At the r²SCAN level, the Si-F pair (Si<sub>Zr</sub>–F<sub>O</sub>) in monoclinic zirconia (net charge +1, oxygen site of coordination number 3, defect symmetry C1) shows a mean distance from Si to 3 O neighbours (for the defect's Si) of 1.744 Å, a mean distance from F to 2 Zr neighbours (for the defect's F) of 2.192 Å and a net spin moment of 0 μB.